Simulation summary

According to PET-MAD-S 1.6 (machine-learned potential), the (101) face of Mg₄AlSn (P4/mmm) (15.4 Å film) has a surface energy of 0.60 J/m2. According to HSE12+SOC, the (110) face of ordered W₁.₅Mo₀.₅Cr (P4/mmm) (8.6 Å film) (remark: doubtful: it includes the strain energy of another functional's geometry) has a surface energy of 3.83 J/m2. At the HSE level, the (010) face of HgZn₃STe₃ (Amm2) (17.0 Å film) shows a surface energy of 0.30 J/m2. According to r²SCAN, the (100) face of Ni₇Zn₃ (C2/m) (12.4 Å film) (remark: doubtful) has a surface energy of 1.97 J/m2. According to r²SCAN, the (010) surface of MgOsO4 (Cmmm) (6.5 Å film) has a surface energy of 0.79 J/m2. According to vdW-DF2, the (0001) surface of Pt3Sn (P63/mmc) (6.9 Å film) (remark: doubtful: it includes the strain energy of another functional's geometry) has a surface energy of 0.54 J/m2. At the r²SCAN level, the (101̄1) face of zeta-V₄C₃ (10.0 Å film) shows a surface energy of 3.59 J/m2. At the r²SCAN level, the (100) face of BaPt₄In₆ (I4̄2m) (10.6 Å film) shows a surface energy of 1.32 J/m2. At the PET-OMat-S (machine-learned potential) level, the (112̄0) face of La₅NS₄ (R3̄m) (6.0 Å film) shows a surface energy of 0.94 J/m2. At the PET-OMAD-S (machine-learned potential) level, the (010) surface of In2Au2Sn (P21/m) (4.7 Å film) shows a surface energy of 0.67 J/m2. At the WC level, the (010) face of Ba₂SrWO₆ (C2/m) (9.0 Å film) (remark: doubtful: it includes the strain energy of another functional's geometry) shows a surface energy of 1.02 J/m2. According to r²SCAN+SOC, the (112̄0) face of LiBaInCl₆ (P312) (9.9 Å film) (remark: doubtful: it includes the strain energy of another functional's geometry) has a surface energy of 0.28 J/m2. At the SevenNet-0 (machine-learned potential) level, the (110) face of Sc₄RuPd₃ (P4/mmm) (6.8 Å film) shows a surface energy of 1.10 J/m2. According to r²SCAN, the (110) face of Heusler DyAu₂In (4.9 Å film) (remark: doubtful: it includes the strain energy of another functional's geometry) has a surface energy of 0.66 J/m2. In the lab, Zr (α (hcp), P63/mmc) shows a mean surface energy of 1.9 J/m². At the PET-OMAD-S (machine-learned potential) level, the (110) face of fcc Zr (4.7 Å film) shows a surface energy of 1.69 J/m2. At the r²SCAN+SOC level, the (110) surface of HfZr4Zn (P4/mmm) (8.9 Å film) shows a surface energy of 1.64 J/m2. At the r²SCAN level, the (010) face of Cd₂Hg₃S₃Se₂ (Imm2) (6.3 Å film) shows a surface energy of 0.32 J/m2. At the DFT-LDA level, the (111) face of PuRh₃ (Pm3̄m) (6.8 Å film) shows a surface energy of 2.25 J/m2. According to PBEsol+D3(BJ), the (100) face of Cd₃S₂Te (Imm2) (6.4 Å film) (remark: doubtful: it includes the strain energy of another functional's geometry) has a surface energy of 0.64 J/m2. According to GGA-PBEsol, the (101) face of Zr₄GaSi (P4/mcc) (8.3 Å film) has a surface energy of 2.03 J/m2. At the DFT-LDA level, the (112̄0) face of ScInSe₂ (R3̄m) (3.9 Å film) (remark: doubtful: it includes the strain energy of another functional's geometry) shows a surface energy of 0.55 J/m2. According to vdW-DF-C09, the (0001) face of Y₄Ir₂Pd (R3̄m) (15.6 Å film) (remark: doubtful: it includes the strain energy of another functional's geometry) has a surface energy of 1.29 J/m2. According to optB88-vdW, the (110) face of Ir₂ZnAl (Fm3̄m) (10.6 Å film) (remark: doubtful: it includes the strain energy of another functional's geometry) has a surface energy of 2.30 J/m2. At the r²SCAN-L level, the (100) surface of Zr4IrGa (I422) (9.9 Å film) (remark: doubtful: it includes the strain energy of another functional's geometry) shows a surface energy of 1.93 J/m2. At the PET-OMat-S (machine-learned potential) level, the (010) face of TaWMo₂ (Immm) (9.0 Å film) shows a surface energy of 2.86 J/m2. At the r²SCAN level, the (11-20) surface of pilsenite (Bi4Te3) (R-3m) (4.5 Å film) (remark: doubtful: it includes the strain energy of another functional's geometry) shows a surface energy of 0.30 J/m2. According to r²SCAN+D4, the (100) face of NaBeP (P4/nmm) (5.6 Å film) has a surface energy of 0.74 J/m2. According to GGA-PBEsol, the (112̄0) face of Au₂AgInSb (P3m1) (6.4 Å film) has a surface energy of 0.65 J/m2. At the PET-MAD-S 1.6 (machine-learned potential) level, the (112̄0) face of Ta₂NbWC₃ (R3m) (7.7 Å film) shows a surface energy of 3.52 J/m2. At the optB88-vdW level, the (111) face of Hf₆Zr₂N (Fm3̄m) (5.1 Å film) (remark: doubtful: it includes the strain energy of another functional's geometry) shows a surface energy of 1.86 J/m2. According to BLYP+D3, the (010) face of Ba₂Ag₂Sn (C2/c) (6.3 Å film) (remark: doubtful: it includes the strain energy of another functional's geometry) has a surface energy of 0.99 J/m2. At the MACE-MPA-0 (machine-learned potential) level, the (110) face of Hf₂VPt (P4/mmm) (6.9 Å film) shows a surface energy of 1.70 J/m2.